Compound; Symmetry; Case; Theory; Result
V2TaNbO8; C222, No. 21; -; PBE; total magnetic moment per atom 0.32 Bohr magnetons per atom
delta-AuSn; -; -; PBE; "mean density of states in a window of roughly ±0.2 eV centred on E_F 0.334 states/eV per atom; avg. Fermi velocity v_F 11.31 10⁵ m/s"
4H-tin disulfide; P63mc, No. 186; free-standing 2D crystal, 4 monolayers; r2SCAN+D3(BJ); cleavage energy 0.30 J m⁻²
CdZnTe2; P3m1; (11-20) surface, 6.6 Å film; PBEsol; conduction band minimum below the vacuum level 3.55 eV